Computed values

interstitial B at the coincidence interface of tetragonal MoSi2(110) with Ta-terminated WC-type TaN(0001), one solute atom per 0.71 nm², matched at 4:9 surface cells, rotated by 0.1°, TaN strained by 2.8% and 2.5% | RPBE (remark: the same calculation in r2SCAN missed its lab check; an idealized interface, with no sites tried inside the TaN; the conductor would break within itself first) | Rice-Wang change in the work of separation per solute atom (negative if embrittling) (solute on the MoSi2 fracture surface) 0.28 eV
Cu at the (21-31) twin boundary in hcp Ru, one solute atom per 0.93 nm² | r2SCAN (remark: only its sign was checked against measurements; the host has moments that may be an artifact) | Rice-Wang change in the work of separation per solute atom (negative if embrittling) (solute at its most stable site on either fracture surface) -0.78 eV | change in the work of separation per area (solute at its most stable site on either fracture surface) -0.13 J/m²
interstitial N at the coincidence interface of Si-terminated CoSi2(111) with Ta-terminated WC-type TaN(0001), one solute atom per 0.86 nm², matched at 7:12 surface cells, rotated by 10.9°, TaN strained by -2.2% and -2.2% | PBEsol (remark: the same calculation in r2SCAN missed its lab check; an idealized interface, with no sites tried inside the TaN; the conductor would break within itself first) | Rice-Wang change in the work of separation per solute atom (negative if embrittling) (solute on the TaN fracture surface) -1.54 eV
Cl substituting for Ni at the coincidence interface of Si-terminated NiSi2(111) with Ti-terminated TiN(111), 0.88 nm² of interface per solute atom, surface cell ratio 7:12, relative rotation 10.9°, residual TiN strain -2.8% / -2.8% | r2SCAN (remark: this method missed its lab check; an idealized interface, with no sites tried inside the TiN; the conductor would break within itself first) | Rice-Wang change in the work of separation per solute atom (negative if embrittling) (solute on the NiSi2 fracture surface) -2.48 eV | change in the work of separation per area (solute on the NiSi2 fracture surface) -0.45 J/m²
Pb at the Σ9 symmetric tilt grain boundary with [1-10] tilt axis and (221) habit plane in fcc Au, one solute per 0.77 nm² of boundary area | RPBE (remark: only its sign in r2SCAN was checked against measurements) | Rice-Wang change in the work of separation per solute atom (negative if embrittling) (solute at its most stable site on either fracture surface) -0.72 eV
Ag at the Cu(111)/TiN(111) coincidence interface with Ti-terminated TiN, 0.66 nm² of interface per solute atom, surface cell ratio 4:3, relative rotation 30°, residual TiN strain -2.4% / -2.4% | PBEsol (remark: the same calculation in r2SCAN missed its lab check; an idealized interface, with no sites tried inside the TiN; the conductor would break within itself first) | Rice-Wang change in the work of separation per solute atom (negative if embrittling) (solute on the Cu fracture surface) -0.50 eV
W at the Σ5 (310)[001] symmetric tilt grain boundary in bcc Mo, one solute atom per 0.78 nm² | PBEsol (remark: only its sign in r2SCAN was checked against measurements) | Rice-Wang change in the work of separation per solute atom (negative if embrittling) (solute at its most stable site on either fracture surface) -0.02 eV
H segregant at the N-terminated Mo(110)/TiN(111) coincidence interface, 0.98 nm² of interface per solute atom, surface cell ratio 14:13, relative rotation 0.8°, residual TiN strain 0.2% / -2.7% | PBEsol (remark: the same calculation in r2SCAN missed its lab check; an idealized interface, with no sites tried inside the TiN; the fracture surfaces are metastable) | Rice-Wang change in the work of separation per solute atom (negative if embrittling) (solute on the Mo fracture surface) -0.71 eV
Al substituting for Ti at the coincidence interface of C54 TiSi2(001) with Ta-terminated WC-type TaN(0001), one solute atom per 1.38 nm², matched at 7:19 surface cells, rotated by 4.2°, TaN strained by -1.2% and -1.8%, with a the shortest axis and c the longest | RPBE (remark: the same calculation in r2SCAN missed its lab check; an idealized interface, with no sites tried inside the TaN; the conductor would break within itself first) | Rice-Wang change in the work of separation per solute atom (negative if embrittling) (solute on the TiSi2 fracture surface) -0.21 eV
W segregant at the Σ11 (113)[1-10] STGB in fcc Cu, one solute per 0.85 nm² of boundary area | PBEsol (remark: only its sign in r2SCAN was checked against measurements) | Rice-Wang change in the work of separation per solute atom (negative if embrittling) (solute at its most stable site on either fracture surface) -0.05 eV
Sb substituting for Si at the coincidence interface of tetragonal WSi2(110) with Si-terminated 3C-SiC(111), 0.71 nm² of interface per solute atom, surface cell ratio 4:9, relative rotation 0.2°, residual SiC strain -1.7% / -2.5% | r2SCAN (remark: this method missed its lab check; an idealized interface, with no sites tried inside the SiC; includes a transfer of charge that parted faces wouldn't have) | Rice-Wang change in the work of separation per solute atom (negative if embrittling) (solute on the SiC fracture surface) -2.10 eV | change in the work of separation per area (solute on the SiC fracture surface) -0.47 J/m²
Te at the Σ5 (210)[001] symmetric tilt grain boundary in fcc Ag, one solute atom per 0.75 nm² | PBEsol (remark: only its sign in r2SCAN was checked against measurements) | Rice-Wang change in the work of separation per solute atom (negative if embrittling) (solute at its most stable site on either fracture surface) -1.14 eV
H-doped Ir(111)/bilayer graphene coincidence interface, area per solute 0.83 nm², commensurate at 13:16 surface cells, twist angle of 13.9°, in-plane strains of -0.5% and -0.5% in the graphene | r2SCAN+rVV10 (remark: the same calculation in r2SCAN missed its lab check; an idealized interface, with no sites tried inside the graphene) | Rice-Wang change in the work of separation per solute atom (negative if embrittling) (solute on the graphene fracture surface) 1.93 eV | change in the work of separation per area (solute on the graphene fracture surface) 0.37 J/m²
S at the Rh(111)/TaN(0001) coincidence interface with N-terminated WC-type TaN, 1.00 nm² of interface per solute atom, surface cell ratio 16:13, relative rotation 13.9°, residual TaN strain 1.5% / 1.5% | RPBE (remark: the same calculation in r2SCAN missed its lab check; an idealized interface, with no sites tried inside the TaN; the fracture surfaces are metastable) | Rice-Wang change in the work of separation per solute atom (negative if embrittling) (solute on the Rh fracture surface) -1.97 eV
Cu_Si at the Σ11 (113)[1-10] symmetric tilt grain boundary in CaF2-type NiSi2, one solute per 0.72 nm² of boundary area | PBEsol (remark: not checked against measurements) | Rice-Wang change in the work of separation per solute atom (negative if embrittling) (solute left where the cleavage finds it) 1.13 eV
Cl substituting for Sc at the coincidence interface of Al3Sc(111) with Ti-terminated TiN(111), one solute atom per 0.87 nm², matched at 1:4 surface cells, rotated by 0°, TiN strained by -3.4% and -3.4% | r2SCAN (remark: this method missed its lab check; an idealized interface, with no sites tried inside the TiN; the conductor would break within itself first) | Rice-Wang change in the work of separation per solute atom (negative if embrittling) (solute on the Al3Sc fracture surface) -1.20 eV | change in the work of separation per area (solute on the Al3Sc fracture surface) -0.22 J/m²
Al_Si at the Σ11 (113)[1-10] symmetric tilt grain boundary in CaF2-type CoSi2, one solute per 0.94 nm² of boundary area | RPBE (remark: not checked against measurements; the fracture surfaces are metastable) | Rice-Wang change in the work of separation per solute atom (negative if embrittling) (solute left where the cleavage finds it) 0.40 eV
Ti substituting for W at the (211) twin boundary in C11b WSi2, one solute per 0.85 nm² of boundary area | r2SCAN (remark: not checked against measurements) | Rice-Wang change in the work of separation per solute atom (negative if embrittling) (solute at its most stable site on either fracture surface) -0.16 eV | change in the work of separation per area (solute at its most stable site on either fracture surface) -0.03 J/m² | free-surface segregation energy from a substitutional site in bulk WSi2 (negative if bound) (solute at its most stable site on either fracture surface) -0.65 eV
Al-site W at the symmetric tilt grain boundary with (101) boundary plane and [010] tilt axis in θ-CuAl2, one solute per 0.92 nm² of boundary area | r2SCAN (remark: not checked against measurements; a lower structure of the clean boundary exists) | Rice-Wang change in the work of separation per solute atom (negative if embrittling) (solute at its most stable site on either fracture surface) 0.33 eV | change in the work of separation per area (solute at its most stable site on either fracture surface) 0.06 J/m² | free-surface segregation energy from a substitutional site in bulk CuAl2 (negative if bound) (solute at its most stable site on either fracture surface) 0.14 eV
Cu substituting for Ni at the (110) twin boundary in MnP-type NiSi, one solute atom per 0.68 nm² | r2SCAN (remark: not checked against measurements; the fracture surfaces are metastable) | Rice-Wang change in the work of separation per solute atom (negative if embrittling) (solute at its most stable site on either fracture surface) -0.50 eV | change in the work of separation per area (solute at its most stable site on either fracture surface) -0.12 J/m² | free-surface segregation energy from a substitutional site in bulk NiSi (negative if bound) (solute at its most stable site on either fracture surface) -0.77 eV
O interstitial at the coincidence-site-lattice interface between NiAl(110) and Si-terminated 3C-SiC(111), 1.16 nm² of interface per solute atom, surface cell ratio 10:14, relative rotation 10.9°, residual SiC strain 1.4% / -0.6% | r2SCAN (remark: this method missed its lab check; an idealized interface, with no sites tried inside the SiC; includes a transfer of charge that parted faces wouldn't have) | Rice-Wang change in the work of separation per solute atom (negative if embrittling) (solute on the SiC fracture surface) 0.03 eV | change in the work of separation per area (solute on the SiC fracture surface) 0.00 J/m²
Mg on the Si site at the (011) twin boundary in C54 TiSi2, solute coverage of one atom per 1.13 nm², a < b < c setting | r2SCAN (remark: not checked against measurements; the fracture surfaces are metastable) | Rice-Wang change in the work of separation per solute atom (negative if embrittling) (solute at its most stable site on either fracture surface) -1.49 eV | change in the work of separation per area (solute at its most stable site on either fracture surface) -0.21 J/m² | free-surface segregation energy from a substitutional site in bulk TiSi2 (negative if bound) (solute at its most stable site on either fracture surface) -1.46 eV
Cu_Al at the Σ11 (113)[1-10] symmetric tilt boundary in L1_2-ordered Al3Sc, one solute per 1.11 nm² of boundary area | PBEsol (remark: not checked against measurements) | Rice-Wang change in the work of separation per solute atom (negative if embrittling) (solute at its most stable site on either fracture surface) -0.02 eV
H at the Ir(111)/β-Si3N4(0001) coincidence interface, 1.60 nm² of interface per solute atom, surface cell ratio 25:3, relative rotation 30°, residual Si3N4 strain 3.2% / 3.2% | r2SCAN (remark: this method missed its lab check; an idealized interface, with no sites tried inside the Si3N4) | Rice-Wang change in the work of separation per solute atom (negative if embrittling) (solute on the Ir fracture surface) -0.13 eV | change in the work of separation per area (solute on the Ir fracture surface) -0.01 J/m²
Si substituting for Cu at the coincidence interface of Al-terminated θ-CuAl2(001) with O-terminated α-quartz SiO2(0001), 1.08 nm² of interface per solute atom, surface cell ratio 3:5, relative rotation 15°, residual SiO2 strain 3.5% / -0.4% | r2SCAN (remark: this method missed its lab check; an idealized interface, with no sites tried inside the SiO2; the partner has distorted; the conductor would break within itself first; the fracture surfaces are metastable; the bare oxygen-rich face may have a lower form) | Rice-Wang change in the work of separation per solute atom (negative if embrittling) (solute on the CuAl2 fracture surface) 0.12 eV | change in the work of separation per area (solute on the CuAl2 fracture surface) 0.02 J/m²
Mn at the coherent Cu(111)/bilayer h-BN interface, 0.66 nm² of interface per solute atom, surface cell ratio 1:1, relative rotation 0°, residual BN strain 0.7% / 0.7% | rev-vdW-DF2 (remark: the same calculation in r2SCAN missed its lab check; an idealized interface, with no sites tried inside the BN; includes a transfer of charge that parted faces wouldn't have) | Rice-Wang change in the work of separation per solute atom (negative if embrittling) (solute on the BN fracture surface) 3.22 eV
Cl at the coincidence interface of Rh(111) with Ti-terminated TiN(111), one solute atom per 1.00 nm², matched at 16:13 surface cells, rotated by 13.9°, TiN strained by -0.4% and -0.4% | PBEsol (remark: the same calculation in r2SCAN missed its lab check; an idealized interface, with no sites tried inside the TiN; the conductor would break within itself first) | Rice-Wang change in the work of separation per solute atom (negative if embrittling) (solute on the TiN fracture surface) -5.65 eV
C at the coincidence-site-lattice interface Ru(0001)/β-Si3N4(0001), 1.58 nm² of interface per solute atom, surface cell ratio 25:3, relative rotation 30°, residual Si3N4 strain 2.6% / 2.6% | RPBE (remark: the same calculation in r2SCAN missed its lab check; an idealized interface, with no sites tried inside the Si3N4) | Rice-Wang change in the work of separation per solute atom (negative if embrittling) (solute on the Ru fracture surface) -0.43 eV
Mg at the coincidence interface of Mo(110) with Al-terminated α-Al2O3(0001), one solute atom per 0.77 nm², matched at 11:4 surface cells, rotated by 7.1°, Al2O3 strained by 2.4% and -3.9% | PBEsol (remark: the same calculation in r2SCAN missed its lab check; an idealized interface, with no sites tried inside the Al2O3; the cell's two interfaces act on each other across the thin layer) | Rice-Wang change in the work of separation per solute atom (negative if embrittling) (solute on the Mo fracture surface) -0.21 eV
Ag segregant at the Σ11 (113)[1-10] STGB in fcc Ir, one solute per 0.86 nm² of boundary area | RPBE (remark: only its sign in r2SCAN was checked against measurements) | Rice-Wang change in the work of separation per solute atom (negative if embrittling) (solute at its most stable site on either fracture surface) -1.69 eV
Hf impurity at the coincidence-matched Cu(111)/Ta(110) (bcc) heterointerface, A = 0.78 nm² per solute, coincidence lattice of 14:10 surface meshes, azimuthal rotation 10.2°, Ta strained by 3.1% and -2.7% | PBEsol (remark: the same calculation in r2SCAN missed its lab check; an idealized interface, with no sites tried inside the Ta; the conductor would break within itself first) | Rice-Wang change in the work of separation per solute atom (negative if embrittling) (solute on the Ta fracture surface) 1.10 eV
interstitial H at the metastable form of the coincidence interface of IrAl(110) with O-terminated α-quartz SiO2(0001), 1.27 nm² of interface per solute atom, surface cell ratio 10:6, relative rotation 0°, residual SiO2 strain 1.4% / -0.6% | PBEsol (remark: the same calculation in r2SCAN missed its lab check; an idealized interface, with no sites tried inside the SiO2; the partner has distorted; the clean interface may be only metastable; the conductor would break within itself first; the fracture surfaces are metastable; the bare oxygen-rich face may have a lower form) | Rice-Wang change in the work of separation per solute atom (negative if embrittling) (solute on the IrAl fracture surface) 0.25 eV